Mo(110) (clean surface), surface Mo atom (bonded to 10 Mo, and to Cl of the adsorbate; 0.1 Å above the adsorbate-free surface's top heavy atom; one of 5 alike) beside the adsorbed product of the step TaCl5 → TaCl4* + Cl*, surface coverage 0.89 nm⁻² / PBEsol ΔSCF on r²SCAN+rVV10 geometries (remark: its lab check passed, but had no case like this; the product may have lower forms) / Mo 3d5/2 binding energy (referenced to the Fermi level, calibrated to one measured line): 227.71 eV / XPS chemical shift of Mo 3d5/2 from the substrate component: -0.18 eV